DFT results

Calculations on TiWCu (P4/nmm, No. 129) (under biaxial strain of +3.6% in the (110) plane, other dimensions fixed) with PBEsol yield a DOS within ~0.2 eV of EF of 0.561 states/eV per atom, an isotropically averaged Drude plasma energy of 4.168 eV, a direction-averaged resistivity scaling figure of merit (ρ0λ) of 12.27 10⁻¹⁶ Ω m², a total energy per atom referenced to zero strain of 47.22 meV atom⁻¹ and a direction-averaged in-plane stress σip (positive for tension) of 13.37 GPa.

With LAK, we obtain for HfPd2Al (P6_3/mmc, No. 194) a DOS within ~0.2 eV of EF of 0.486 states/eV per atom.

With PBEsol, we obtain for ZrAgCu (I4mm) a DOS within ~0.2 eV of EF of 0.529 states/eV per atom, an avg. Fermi velocity vF of 2.738 10⁵ m/s, a modulus of rigidity (Hill average) of 25.98 GPa, an aggregate Young's modulus Y (VRH) of 73.24 GPa, a c11 of 140.4 GPa and a c12 of 139.6 GPa.

Calculations on TaAgAl (I4mm) with HSE03 yield a DOS within ~0.2 eV of EF of 0.410 states/eV per atom and an avg. Fermi velocity vF of 4.710 10⁵ m/s.